[r²SCAN+rVV10] W(110) on TaN(11−20) (ε-TaN structure): work of separation = 3.56 J/m², work of adhesion (at most twice the metal's surface energy) = 3.56 J/m², contact angle = 95.2 degrees, spacing = 1.84 Å
[r²SCAN+rVV10 with HSE06 band edges] I-42d CaGeN2(100)/Cm AlGa3N4(010) [wurtzite (11-20)] heterojunction: valence offset (film less substrate) = 0.132 eV, conduction offset (film less substrate) = 0.408 eV
[r²SCAN+rVV10] Pm-3m NiAl(110)/I-42d AgAlTe2(110) junction: shortest distance across = 2.30 Å, interface dipole = 0.480 eV
[r²SCAN+rVV10] Fm-3m YP(100)/P4/mbm Hf3Si2(100) junction: work of separation = 1.84 J/m², shortest distance across = 2.38 Å, contact potential = 0.608 eV
[r²SCAN+rVV10 with HSE06 band edges] Fm-3m CaO(100)/P-43m Cu3VS4(100) heterojunction: valence offset (film less substrate) = -0.633 eV, conduction offset (film less substrate) = 2.68 eV
[r²SCAN+rVV10] Pnma MoO3(100)/Fm-3m RbBr(100) junction: work of separation = 0.160 J/m², shortest distance across = 2.96 Å, interface dipole = 0.855 eV
[a dielectric-dependent hybrid with spin–orbit coupling] AgTaO3/SrSnO3 on SrHf0.5Ge0.5O3(001): hole barrier from the first layer into the second = 1.24 eV, calculated first layer's gap = 3.29 eV, calculated second layer's gap = 4.58 eV
[r²SCAN+rVV10] I4/m Nb5Se4(110)/Fm-3m CaF2(111) junction, coincidence cell 2 (remark: this method failed a lab check: work of separation): work of separation = 0.489 J/m²
[r²SCAN+rVV10] P63/mmc Na3Sb(0001) on P-3m1 La2O3(0001): work of separation = 0.507 J/m², shortest distance across = 2.25 Å, interface dipole = -0.478 eV
[r²SCAN+rVV10] Fm-3m Pd(100)/P6_3/mmc Ti2AlN(10-10) junction: work of separation = 3.56 J/m², shortest distance across = 2.25 Å, contact potential = 1.15 eV
[r²SCAN+rVV10] P-3m1 SiTe2(10-10) on Cmce BaB2Se6(001): shortest distance across = 3.49 Å, interface dipole = -0.197 eV
[r²SCAN+rVV10 with HSE06 band edges] bilayer with MoTeS on top of PdS2 (remark: this method failed a lab check: barrier for holes): hole barrier from the lower sheet into the upper = -0.0334 eV
[r²SCAN] Mo3Y on amorphous Al2O3 (remark: a learned potential made the glass; this method failed a lab check: effective work function on HfO₂): effective work function = 3.55 eV
[r²SCAN+rVV10] Ir(001) on ZnWO4(010) (wolframite structure): spacing = 2.01 Å
[r²SCAN+rVV10] I41/amd Mg2NF(001) on F-43m GaAs(100), fit 2: work of separation = 1.23 J/m², shortest distance across = 1.98 Å, interface dipole = -2.46 eV
[r²SCAN+rVV10] P6_3/mmc AlTi4N3(0001)/Pm-3m SmRh(110) junction, coincidence cell 3: work of separation = 3.48 J/m², shortest distance across = 2.40 Å, contact potential = 1.48 eV
[r²SCAN+rVV10 with HSE06 band edges] F-43m InP(111)A/P-3m1 CaCd2P2(0001) heterojunction, coincidence cell 2: valence offset (film less substrate) = 0.0288 eV, conduction offset (film less substrate) = -0.208 eV
[r²SCAN+rVV10 with HSE06 band edges] monolayer PtS2 on Pt(111) (remark: this method failed a lab check: a barrier's change between two contacts, against spectra): electron barrier = 1.23 eV, hole barrier = 1.42 eV
[r²SCAN+rVV10 with HSE06 band edges] F-43m LiZnP(110)/Pnma SrGd2O4(001) heterojunction (remark: 4f levels left out): valence offset (film less substrate) = 2.42 eV, conduction offset (film less substrate) = -0.817 eV
[r²SCAN+rVV10] Fm-3m Au(111) on C2/c BiO2(111), fit 2 (remark: this method failed a lab check: work of separation): work of separation = 1.23 J/m²
[r²SCAN+rVV10] Fddd SrN6(011)/F-43m LiAlSi(110) junction: work of separation = 0.696 J/m², shortest distance across = 2.02 Å, interface dipole = -0.441 eV
[r²SCAN+rVV10] P3_121 GaPO4(10-10)/Pbca HfO2(011) junction: work of separation = 1.25 J/m², shortest distance across = 1.77 Å, interface dipole = 1.06 eV
[r²SCAN] amorphous Al0.7Pr0.3O1.5 on GaN (remark: a learned potential made the glass): insulator density = 4.19 g/cm³, insulator's optical permittivity = 3.10
[r²SCAN+rVV10] Fm-3m NaF(100)/P2_1/c TaON(100) junction, coincidence cell 2: work of separation = 0.562 J/m², shortest distance across = 2.03 Å, interface dipole = -1.86 eV